formula & space group & functional & result \\
\hline
cubic NSc3Si & No. 221 & DFT-r2SCAN & imaginary dielectric function ε2 (interband only) at 0.5 eV 0.69; imaginary dielectric function ε2 (interband only) at 0.75 eV 1.5; imaginary dielectric function ε2 (interband only) at 1 eV 16; imaginary dielectric function ε2 (interband only) at 1.25 eV 33; imaginary dielectric function ε2 (interband only) at 1.5 eV 24; imaginary dielectric function ε2 (interband only) at 2 eV 7.4 \\
orthorhombic Cu6La5Y & No. 71 & DFT-r2SCAN & imaginary dielectric function ε2 (interband only) at 3 eV 9.3; imaginary dielectric function ε2 (interband only) at 5 eV 8.1 \\